DFT results

1. BaSrTbTaO6 (F-43m, no. 216): SevenNet-l3i5 (machine-learned potential) (remark: without LO-TO splitting) highest zone-center phonon 817 cm-1
2. Pb2HfSnO6 (I4mm, no. 107): SevenNet-0 (machine-learned potential) (remark: without LO-TO splitting) highest zone-center phonon 760 cm-1
3. Mg4H7F (Amm2, no. 38): PBEsol (remark: without LO-TO splitting) highest zone-center phonon 1469 cm-1
4. MoReB2 (I41md): MACE-MPA-0 (machine-learned potential) (remark: without LO-TO splitting) highest zone-center phonon 650 cm-1